CaYRh2Zn (Imm2) was studied in r²SCAN, where its absorption of a small sphere in water (400 to 700 nm) equals 17 μm²/μm³ and its absorption of a small sphere in water (700 to 1350 nm) equals 6.1 μm²/μm³.
tetragonal SrCo<sub>2</sub>V<sub>2</sub>O<sub>8</sub> (No. 110) was studied in r²SCAN+U, where its volume equals 12 Å³/atom.
orthorhombic Cs<sub>2</sub>HgBr<sub>4</sub> (No. 62) was studied in r²SCAN+rVV10, where its mean Bader charge (Cs) equals 0.86 e, its mean Bader charge (Hg) equals 0.65 e and its mean Bader charge (Br) equals -0.59 e.
Within r²SCAN, monoclinic MnTa<sub>2</sub>Te<sub>4</sub> (No. 12) is found to have a plasma frequency of 1.46 eV, a rms Fermi velocity of 2.59 ×10⁵ m/s, a resistivity times mean free path of 64.5 ×10⁻¹⁶ Ω m², a lowest plasma frequency of 1.05 eV, a highest plasma frequency of 1.74 eV and a resistivity times mean free path along best axis of 47.0 ×10⁻¹⁶ Ω m².
Within r²SCAN, monoclinic CoSbSe (No. 10) is found to have a site moments (Se) of 0.03 μB.
orthorhombic SrBeAs<sub>2</sub> (No. 42) was studied in r²SCAN, where its wavelength (dip in reflectance) equals 430 nm and its reflectance (dip in reflectance) equals 29 %.
Within r²SCAN+rVV10, monoclinic Ra<sub>2</sub>Cu<sub>2</sub>PuS<sub>5</sub> (No. 12) is found to have a volume of 24 Å³/atom.
Within r²SCAN, orthorhombic LaSn<sub>4</sub> (No. 74) is found to have an electrons per atom (filled shells, Sn 5p) of 2.4 and a band centre from the Fermi level (filled shells, Sn 5p) of -2.82 eV.
Within r²SCAN+rVV10, Li2(NH3)8Te2 (P-1) is found to have a field gradient Vzz (Li) of -0.051 ×10²¹ V/m², a field gradient's asymmetry (Li) of 0.21, a quadrupole coupling size (Li) of 0.049 MHz, a highest NQR line (Li) of 0.025 MHz, a field gradient Vzz (Te) of 85.4 ×10²¹ V/m² and a field gradient's asymmetry (Te) of 0.04.
NiRhAsO6 (P-31c) was studied in r²SCAN+U, where its elastic constant (C11) equals 361 GPa, its elastic constant (C12) equals 149 GPa, its elastic constant (C13) equals 89.6 GPa, its elastic constant (C33) equals 191 GPa, its elastic constant (C44) equals 71.9 GPa and its elastic constant (C15) equals -6.7 GPa.
Y2S2BrCl (Pmm2) was studied in r²SCAN+rVV10, where its volume equals 28 Å³/atom.
triclinic C<sub>26</sub>H<sub>34</sub>Br<sub>4</sub>Ru<sub>2</sub> (No. 2) was studied in r²SCAN+rVV10, where its electrons per atom (filled shells, Ru 4d) equals 6.7, its band centre from the valence band top (filled shells, Ru 4d) equals -1.66 eV, its electrons per atom (filled shells, C 2p) equals 3.1, its electrons per atom (filled shells, H 1s) equals 0.7, its band centre from the valence band top (filled shells, H 1s) equals -5.54 eV and its electrons per atom (filled shells, Br 4p) equals 5.4.